Calculated properties

compound & space group & system & method & result \\
\hline
tetragonal CaFeSn$_3$ & I4mm, #107 & - & r²SCAN & C$_{abs}$/V of a small sphere in water (400–700 nm) 14 μm²/μm³; C$_{abs}$/V of a small sphere in water (700–1350 nm) 5.3 μm²/μm³ \\
orthorhombic Sr$_2$Ga$_2$Sn$_3$ & Cmcm, #63 & - & r²SCAN & real part of the relative permittivity at 633 nm -2.6; absorptive part ε$_2$ of the complex permittivity for 633 nm light 19 \\
tetragonal V$_2$FeAl & I4/mmm, #139 & - & r²SCAN & CIELAB lightness L* 78; colour parameter a* 0.00; CIELAB b* (+ yellow, − blue) -4; chroma (C*$_{ab}$) 4 \\
monoclinic BaYCuTe$_3$ & P2$_1$/m, #11 & - & r2SCAN+rVV10 shifted to the HSE06 gap & calculated excess of the optical onset over the energy gap 0.93 eV; threshold energy for direct absorption of 10 per micrometer 2.70 eV; α at 589 nm (direct transitions only) 1.2 per μm; limiting efficiency of a 0.5-micrometre-thick solar cell based on the direct absorption spectrum 13.6 % \\
VFe3Ni12 & P4/mmm & - & r²SCAN & formation energy -0.14 eV/atom \\
tetragonal LaSc$_3$Ag$_2$ & P4/mmm, #123 & - & r²SCAN & absorptive part of the interband relative permittivity at 0.5 eV 65; absorptive part of the interband relative permittivity at 0.75 eV 44; absorptive part of the interband relative permittivity at 1 eV 37; absorptive part of the interband relative permittivity at 1.25 eV 27; absorptive part of the interband relative permittivity at 1.5 eV 20; absorptive part of the interband relative permittivity at 2 eV 16 \\
Ba2MgIr4Si4 & Cmcm & - & r²SCAN & calculated energy band gap 0.00 eV \\
cubic CrPtZn$_2$ & Fm$\bar{3}$m, #225 & - & r²SCAN & ⟨V$_{Bader}$⟩(Cr) 11.5 Å³; ⟨V$_{Bader}$⟩(Pt) 21.3 Å³; ⟨V$_{Bader}$⟩(Zn) 11.9 Å³ \\
CrNpCl6 & C2/m & - & r2SCAN+U+rVV10 & in-plane hole effective mass 0.46 m0; m*$_{DOS}$,h 1.8 m0; 300 K effective density of valence-band states N$_V$ 6.2e+19 cm^-3; splitting between the top valence band and the next same-spin band 0.21 eV; energy spacing ΔE between the α- and β-spin valence-band tops 2.21 eV \\
Rh2SnAs & Pmn21 & 119Sn Mössbauer spectrum & r²SCAN & isomer shift at Sn nuclei (CaSnO$_3$ or SnO$_2$ standard) 1.71 mm/s; ΔE$_Q$(Sn) 1.15 mm/s; electric field gradient V$_{zz}$ at Sn -12.1 ×10²¹ V/m²; EFG asymmetry parameter η at the Sn site 0.97 \\
tetragonal V$_3$Mn$_2$Ru & P4/mmm, #123 & - & r²SCAN & saturation magnetization 0.007 T; degree of spin polarisation at the Fermi energy -5 % \\
rhombohedral La$_2$Pt$_{15}$Ag$_2$ & R$\bar{3}$m, #166 & - & r²SCAN & absorptive part of the interband relative permittivity at 3 eV 16; absorptive part of the interband relative permittivity at 5 eV 6.4 \\